Calculated properties

crystal, space group, case, theory, remark, result
(100)-oriented CoLaGe3 surface, "I4mm, tetragonal", 6.5 Å thick, DFT-r2SCAN, -, average nearest-neighbor distance 2.486 angstrom; slab thickness between the outermost nuclei 4.474 angstrom; shortest interatomic distance d_min 2.252 angstrom
Ni2Ru2Co4Si3Ge, Pm, -, DFT-PBEsol, -, cell volume per atom 11 Å³/atom
(0001)-oriented ThCs2I6 surface, "P-3m1, trigonal", 6.8 Å thick, DFT-PBEsol, -, theoretical E_g^dir 3.280 eV
Ba7ZrCa4Au4, Imm2, far pair, DFT-r2SCAN, -, average DOS within approximately ±0.4 eV of the Fermi level 0.970 states/eV per atom
SnAl5CaBa4, "P-6m2, hexagonal", -, DFT-r2SCAN, -, average DOS within approximately ±0.4 eV of the Fermi level 0.339 states/eV per atom
gallium sesquitelluride, "I41md, tetragonal", "Sb atom occupying a Te lattice site (2-fold site), substitution level 1/18", SOGGA, -, total spin magnetic moment of the cell 1 μ_B; highest spin magnetic moment among all atomic sites 0.297 μ_B
ruthenium monoboride, "P-6m2, hexagonal", "N atom occupying a B lattice site, dopant: N, 25%", DFT-r2SCAN, -, average DOS within approximately ±0.4 eV of the Fermi level 0.382 states/eV per atom
Zr3Zn4In2, C2/m, -, vdW-DF-C09, -, average DOS within approximately ±0.2 eV of the Fermi level 0.467 states/eV per atom
(110)-oriented In2AgCa3 surface, "P4/mmm, tetragonal", 10.5 Å thick, r2SCAN+SOC, doubtful: it includes the strain energy of another functional's geometry, γ_surf 0.6 J m⁻²
LaIr4Ge6, I-42m, "(001) surface, 4.5 Å film", DFT (LDA), doubtful: it includes the strain energy of another functional's geometry, γ_surf 1.5 J m⁻²
SnHfS2Te2, "Cm, monoclinic", "neutral Sn vacancy (next to 2 S and 4 Te), 36-atom supercell, referenced to the pure elements", rev-vdW-DF2, doubtful: it includes the strain energy of another functional's geometry, formation energy 1.9 eV
SnTaS3Se, "P3m1, trigonal", "Ga atom occupying a Sn lattice site, substitution level 1/4", vdW-DF2, -, average DOS within approximately ±0.4 eV of the Fermi level 0.515 states/eV per atom